With r²SCAN, we obtain for a Zn atom (bonded to 4 O; 3.55 Å from the defect) at an O vacancy holding two H (charge +2; as one H on metal and a hydroxyl; the missing O was bonded to 3 In and 1 Zn; nearest metals Zn at 1.7 Å, In at 2.0 Å, In at 2.6 Å, In at 3.0 Å and In at 3.6 Å) in amorphous indium-zinc oxide (1:3 In:Zn) (remark: such values missed their lab check; a learned potential made the glass; the sign means little, as η is near 1) a zinc-67 quadrupolar coupling C_Q of 21.2 MHz and an asymmetry parameter η of the electric field gradient tensor of 0.96. With transition-state theory on RPBE//r²SCAN+rVV10, we obtain for the reaction O-ZnMe* + H2O → O-Zn(OH)* + CH4 (co-reactant's ligand exchange; following O-H* + ZnMe2 → O-ZnMe* + CH4; the grafted Zn is bonded to one O and two OH of the surface) on hydroxylated β-Ga2O3(010), with 5.8 terminal OH and 5.8 bridging OH per nm² (1.37 nm² cell) (remark: r2SCAN+rVV10 missed its lab check on barriers) a log10(rate/s⁻¹) per free site from the gas at 1 Torr, 100 °C of -13.1, a log10(rate/s⁻¹) per free site from the gas at 1 Torr, 200 °C of -10.1, a log10(rate/s⁻¹) per free site from the gas at 1 Torr, 300 °C of -8.1 and a log10(rate/s⁻¹) per free site from the gas at 1 Torr, 400 °C of -6.7. With RPBE//r²SCAN+rVV10, we obtain for the etch reaction LaCl3(s) + 2 C2H6(g) → LaCl(C2H5)2(g) + 2 HCl(g) of LaCl3 in its bulk form (space group P63/m) (remark: only r2SCAN+rVV10 has a lab check's verdict) an energy change of the overall reaction per etched atom of 6.80 eV. Calculations on the reaction Si2H6* + Cl* → SiH3SiH2* + HCl* on Si-terminated Mo3Si(110) precovered with 8.9 Cl per nm² (1.35 nm² cell) with r²SCAN+rVV10//rev-vdW-DF2 (remark: the same calculation in rev-vdW-DF2 missed its lab check on clean surfaces' barriers; an adsorbed state may be short-lived; the layer rearranges into a higher form than its reference, and a lower one may exist; the barrier may be too high, as the path starts above the reactants' lowest state; the surface itself rearranges) yield a reaction barrier referenced to the separately adsorbed reactants of 1.85 eV.